Crystal	System	Method	Remark	Result
the reaction Al(CH3CH(CH2)CH3)2(Cp)* → Al(CH3CH(CH2)CH3)2* + (Cp)* on Al/Cu-terminated θ-CuAl2(101)	-	optB88-vdW//rev-vdW-DF2	the same calculation in rev-vdW-DF2 missed its lab check; only an estimate, as no saddle converged	Ea from the adsorbed reactant 0.41 eV; transition-state energy referenced to the vapor-phase reactant -1.17 eV
the reaction cyclo[CH(SiCl)CHCHCHCH]* → (Cp)* + SiCl* on Sc/Si-terminated ScSi(010) (axes c < a < b)	-	r²SCAN+rVV10//rev-vdW-DF2	the same calculation in rev-vdW-DF2 missed its lab check; the path may rise further; only an estimate, as no saddle converged	Ea from the adsorbed reactant 0.31 eV
the reaction (CH3)2NNH2* → N(CH3)2* + NH2* on Mo(110) precovered with 2.7 CH2CHCH2 per nm²	1.12 nm² cell	optB88-vdW//rev-vdW-DF2	the same calculation in rev-vdW-DF2 missed its lab check on clean surfaces' barriers; the layer rearranges into a higher form than its reference, and a lower one may exist	Ea from the adsorbed reactant 0.27 eV; transition-state destabilization relative to the clean surface, both energies referenced to the gas (positive = less stable) 0.69 eV
dissociation of adsorbed TiI4 into TiI3* and I* on Si-terminated TiSi2(111) (C54 structure) bearing 5.9 I atoms per nm²	1.36 nm² surface supercell	r²SCAN+rVV10//rev-vdW-DF2	the same calculation in rev-vdW-DF2 missed its lab check on clean surfaces' barriers; the layer has a lower arrangement that the search missed; the surface itself rearranges; only an estimate, as no saddle converged	Ea from the adsorbed reactant 2.81 eV; transition-state energy referenced to the vapor-phase reactant 2.20 eV
CH3CH2OH* → CH3CH2O* + H* on Rh(111) with 2.5 nm⁻² of preadsorbed N,N'-dimethylacetamidinate	1.57 nm² cell, Me-amd: N,N'-dimethylacetamidinate	rev-vdW-DF2	this method missed its lab check on clean surfaces' barriers	Ea from the adsorbed reactant 0.73 eV; reverse Ea relative to isolated adsorbed products 0.83 eV
the reaction Hf(HF)(NH)F3* → Hf(NH)F3* + HF* on Hf/N-terminated HfN(100)	-	rev-vdW-DF2	this method missed its lab check; freeing the products takes more than this barrier; a reactant or product has no intact minimum	Ea from the adsorbed reactant 0.37 eV
dissociation of adsorbed SiH3SiH2 into adsorbed SiH3 and SiH2 on the Si-terminated Mo3Si(110) surface precovered with 14.8 silicon atoms per nm²	1.35 nm² surface supercell	RPBE//rev-vdW-DF2	the layer has a lower arrangement that the search missed	Ea from the adsorbed reactant 0.97 eV; transition-state destabilization relative to the clean surface, both energies referenced to the gas (positive = less stable) 1.76 eV
MoO2Br2(ads) → MoOBr2(ads) + O(ads) on MoSi2(112) (tetragonal, Si termination, H precoverage 7.3 nm⁻²)	1.24 nm² surface supercell	r²SCAN+rVV10//rev-vdW-DF2	the same calculation in rev-vdW-DF2 missed its lab check on clean surfaces' barriers; the surface itself rearranges; the layer rearranges into a higher form than its reference, and a lower one may exist	Ea from the adsorbed reactant 0.77 eV; transition-state energy referenced to the vapor-phase reactant -2.63 eV; transition-state destabilization relative to the clean surface, both energies referenced to the gas (positive = less stable) 0.69 eV